bare Cu(111) slab, reaction HfCp(NMe2)3 → Hf(C5H5)(NMe2)2* + NMe2* (HfCp(NMe2)3 = (cyclopentadienyl)tris(dimethylamido)hafnium) at a full inhibitor layer of pivalic acid (bound by tBuCOOH → C5H9O2* + ½ H2; 3.4 per nm²), 1.48 nm² cell; rev-vdW-DF2//r2SCAN+rVV10 (remark: not checked against measurements; a structure isn't fully relaxed; from a constrained structure, not a true saddle; the inhibitors move aside, over an unknown barrier); transition-state energy (relative to the separated reactants) 3.31 eV; activation barrier (from the adsorbed state) 3.88 eV; shift of the transition-state energy by the inhibitor (inhibited less uninhibited surface, each at its best site) 3.50 eV